{"formula": "Ga-on-Ge substitutional defect in the amorphous Ti₀.₆₂(Si,Ge)0.38 overlayer on Si₀.₅Ge₀.₅ (contact sample 1, site 7, neighbouring atoms: 8 Ti and 1 Si)", "xc": "PET-MAD (a learned potential, unrelaxed)", "ΔE_seg (bulk reference) [eV]": 0.515}
{"formula": "phosphorus atom replacing germanium at site 4 (atomic plane 3, 4 Si in the first coordination shell) in sample 2 of the junction between Si₀.₅Ge₀.₅ and amorphous Ti₀.₅₀(Si,Ge)0.50", "xc": "PET-MAD (a learned potential, unrelaxed)", "ΔE_seg (bulk reference) [eV]": 0.27}
{"formula": "Ga for Si in plane 2 (site 6, with 2 Ti and 4 Si as neighbours) at a contact of amorphous Ti0.50Si0.50 on Si, wide sample 3", "xc": "HSE06 + SOC", "ΔE_seg (bulk reference) [eV]": -1.33, "electron injection barrier shift [eV]": 0.0694}
{"formula": "In for Si in plane 3 (site 2, with 3 Ge and 1 Si as neighbours) at a contact of amorphous Ni0.50(Si,Ge)0.50 on Si0.5Ge0.5, sample 4", "xc": "r²SCAN (VASP, relaxed, spin orbit: False)", "ΔE_seg (bulk reference) [eV]": -0.332, "electron injection barrier shift [eV]": 0.228, "V_doped − V_undoped [Å^3]": 4.83}
{"formula": "Sb-doped a-Ti₀.₃₃(Si,Ge)0.67/Si₀.₅Ge₀.₅ contact sample 4 (dopant on Si site 1, plane 3, coordination: 3 Ge + 1 Si)", "xc": "r²SCAN (VASP, relaxed)", "ΔE_seg (bulk reference) [eV]": -0.591, "electron injection barrier shift [eV]": -0.155, "V_doped − V_undoped [Å^3]": 6.51}
{"formula": "amorphous Ti₀.₅₀(Si,Ge)0.50 contact to Si₀.₅Ge₀.₅ with Se substituting for Si in the film (site 5 of sample 21, neighbours: 7 Ti, 1 Ge)", "xc": "HSE06 + SOC", "ΔE_seg (bulk reference) [eV]": -2.67, "electron injection barrier shift [eV]": 0.102}
{"formula": "interstitial Se in the amorphous film of an a-Ti₀.₅₀Si₀.₅₀/Si contact (site 1, 1 Ti and 6 Si neighbors, wide sample 4)", "xc": "PET-MAD (a learned potential, unrelaxed)", "ΔE_seg (bulk reference) [eV]": 0.191}
{"formula": "sample 3 of the contact of amorphous Co₀.₅₀Si₀.₅₀ on silicon with Si replaced by B at plane 3, site 1 (4 Si neighbours)", "xc": "PET-MAD (a learned potential, unrelaxed)", "ΔE_seg (bulk reference) [eV]": 0.0247}
{"formula": "interstitial Al in the amorphous film of an a-Ti₀.₅₀Si₀.₅₀/Si contact (site 1, 2 Ti and 6 Si neighbors, wide sample 3)", "xc": "r²SCAN (VASP, relaxed)", "ΔE_seg (bulk reference) [eV]": -0.588, "electron injection barrier shift [eV]": 0.0135, "V_doped − V_undoped [Å^3]": 16.7}
{"formula": "B for Si in plane 1 (site 3, with 2 Ti, 1 Ge and 2 Si as neighbours) at a contact of amorphous Ti0.62(Si,Ge)0.38 on Si0.5Ge0.5, sample 1", "xc": "r²SCAN (VASP, relaxed)", "ΔE_seg (bulk reference) [eV]": -0.748, "electron injection barrier shift [eV]": 0.104, "V_doped − V_undoped [Å^3]": -12.5}
{"formula": "In for Si in plane 3 (site 1, with 4 Si as neighbours) at a contact of amorphous Ti0.50Si0.50 on Si, sample 11", "xc": "r²SCAN (VASP, relaxed)", "ΔE_seg (bulk reference) [eV]": -0.75, "electron injection barrier shift [eV]": 0.153, "V_doped − V_undoped [Å^3]": 2.58}
{"formula": "As-for-Si substitution in layer 2 of a-Ti₀.₅₀Si₀.₅₀/Si interface sample 11 (site 1, NN: 1 Ti + 4 Si)", "xc": "r²SCAN (VASP, relaxed)", "ΔE_seg (bulk reference) [eV]": -0.449, "electron injection barrier shift [eV]": -0.119, "V_doped − V_undoped [Å^3]": 4.04}
{"formula": "sample 1 of the contact of amorphous Zr₀.₅₀Si₀.₅₀ on silicon with Si replaced by As at plane 4, site 1 (4 Si neighbours)", "xc": "r²SCAN (VASP, relaxed, k points: 4)", "ΔE_seg (bulk reference) [eV]": -0.545, "electron injection barrier shift [eV]": -0.814, "V_doped − V_undoped [Å^3]": 0.918}
{"formula": "Se-for-Si substitution in layer 2 of a-Co₀.₅₀Si₀.₅₀/Si interface sample 2 (site 4, NN: 1 Co + 4 Si)", "xc": "r²SCAN (VASP, relaxed)", "ΔE_seg (bulk reference) [eV]": -1.53, "electron injection barrier shift [eV]": -0.542, "V_doped − V_undoped [Å^3]": 8.51}
{"formula": "sample 1 of the contact of amorphous Pt₀.₅₀Si₀.₅₀ on silicon with Si replaced by Sb at plane 4, site 2 (4 Si neighbours)", "xc": "r²SCAN (VASP, relaxed)", "ΔE_seg (bulk reference) [eV]": -0.592, "electron injection barrier shift [eV]": -1.10, "V_doped − V_undoped [Å^3]": 7.86}
{"formula": "C for Si in plane 3 (site 1, with 4 Si as neighbours) at a contact of amorphous Ni0.50Si0.50 on Si, sample 1", "xc": "r²SCAN (VASP, relaxed)", "ΔE_seg (bulk reference) [eV]": -0.0538, "electron injection barrier shift [eV]": -0.012, "V_doped − V_undoped [Å^3]": -13.8}
{"formula": "B for Si in plane 3 (site 2, with 4 Si as neighbours) at a contact of amorphous Ti0.33Si0.67 on Si, sample 3", "xc": "HSE06 + SOC", "ΔE_seg (bulk reference) [eV]": -0.534, "electron injection barrier shift [eV]": 0.803}
{"formula": "In-for-Ge substitution in layer 1 of a-Ni₀.₅₀Ge₀.₅₀/Ge interface sample 4 (site 3, NN: 2 Ni + 3 Ge)", "xc": "PET-MAD (a learned potential, unrelaxed)", "ΔE_seg (bulk reference) [eV]": -0.155}
{"formula": "As substituting for Si in the film (site 2, 1 Ge and 3 Si neighbors) of the amorphous Ti₀.₅₀(Si,Ge)0.50/Si₀.₅Ge₀.₅ contact (sample 7)", "xc": "PET-MAD (a learned potential, unrelaxed)", "ΔE_seg (bulk reference) [eV]": -0.342}
{"formula": "Sn dopant occupying void site 1, surrounded by 4 Ti and 5 Si atoms, in the film of amorphous-Ti₀.₅₀Si₀.₅₀-on-Si contact sample 12", "xc": "r²SCAN (VASP, relaxed)", "ΔE_seg (bulk reference) [eV]": -0.455, "electron injection barrier shift [eV]": -0.137, "V_doped − V_undoped [Å^3]": 21.8}
{"formula": "C impurity occupying Si site 5 in the amorphous Ti₀.₅₀Si₀.₅₀ contact film on Si (sample 7, neighbouring atoms: 6 Ti and 2 Si)", "xc": "r²SCAN (VASP, relaxed)", "ΔE_seg (bulk reference) [eV]": -0.238, "electron injection barrier shift [eV]": -0.112, "V_doped − V_undoped [Å^3]": -11.7}
{"formula": "Sb impurity occupying Si site 1 in the amorphous Ti₀.₅₀Si₀.₅₀ contact film on Si (sample 16, neighbouring atoms: 4 Ti and 2 Si)", "xc": "PET-MAD (a learned potential, unrelaxed)", "ΔE_seg (bulk reference) [eV]": -0.433}
{"formula": "wide sample 3 of an amorphous Ti₀.₅₀(Si,Ge)0.50 contact to Si₀.₅Ge₀.₅ with S inserted in a void within the film (site 1, next to 1 Ti, 3 Ge and 3 Si)", "xc": "HSE06 + SOC", "ΔE_seg (bulk reference) [eV]": -2.37, "electron injection barrier shift [eV]": -0.0702}
{"formula": "Sn for Si in plane 4 (site 2, with 4 Si as neighbours) at a contact of amorphous Ti0.33(Si,Ge)0.67 on Si0.5Ge0.5, sample 3", "xc": "r²SCAN (VASP, relaxed, spin orbit: False)", "ΔE_seg (bulk reference) [eV]": 0.104, "electron injection barrier shift [eV]": -0.0228, "V_doped − V_undoped [Å^3]": 7.59}